Within WC, rhombohedral CuK<sub>2</sub>Rb<sub>3</sub>AsP [R3m] is found to have an energy relative to the composition-weighted average of Rb<sub>3</sub>K<sub>2</sub>CuP<sub>2</sub> and Rb<sub>3</sub>K<sub>2</sub>CuAs<sub>2</sub> in their R-3m forms of -0.076 meV per atom.